Calculated properties

formula	system	theory	remark	ΔEB(O 1s, initial state) with respect to the pristine-film O average [eV]	ΔEB(O 1s, initial state) with respect to the same site in the defect-free cell [eV]
amorphous InGaZnO4	O atom (bonded to 2 In, 1 Ga and 1 Zn; 3.15 Å from the defect) at an O vacancy holding two H (charge +2; as one H on metal and a hydroxyl; the missing O was bonded to 3 In and 1 Ga; nearest metals In at 2.1 Å, In at 2.2 Å, Ga at 2.3 Å, In at 2.4 Å and Ga at 3.4 Å)	DFT (r2SCAN)	not checked against measurements; a learned potential made the glass; without the cell's charged background, about 0.2 eV higher per unit of positive charge; with the core hole its sign may differ	0.86	0.18